orthorhombic Ni3AgZn4 (Cmmm) by WC → calculated bandgap 0.00 eV
cubic MgHgIn4S8 (F-43m), +4.5% equibiaxial strain in (110) by HSE06 hybrid DFT → calculated bandgap 1.29 eV